Calculated properties

PrLuO3 in Pnma, neutral Lu vacancy, Lu-rich; r²SCAN; formation energy: 13.90 eV
B8HfIn5O24PbSc in R3, no. 146; r²SCAN; mass per unit volume: 5.59 g/cm³; decomposition energy (negative if stable): 13 meV/atom; cohesive energy Ec: 6.08 eV/atom